Simulation summary

At the r2SCAN+rVV10 level, Pd4Al in P2_13 shows an elongation of the equilibrium crystal shape of 1, an equilibrium crystal shape (ECS) flatness of 1, a weighted surface energy of the Wulff shape of 1.97 J m-2, a formation energy ΔEf for a 5 nm crystallite of -0.296 eV/atom and a Wulff shape sphericity Ψ of 0.99.